Computed values

| Formula | Method | Remark | Reaction entropy at 298 K and 1 bar [J/(mol K)] | Zero-point contribution to the reaction enthalpy [kJ/mol] |
|---|---|---|---|---|
| metathesis reaction Co(CH₂CHCH₂)(CO)₃(g) + SiH₃N(CH₃)₂(g) → Co(N(CH₃)₂)(CO)₃(g) + SiH₃CH₂CHCH₂(g) | ωB97X-D3(BJ) | a ground state's spin is unsure | 53.6 | -13.0 |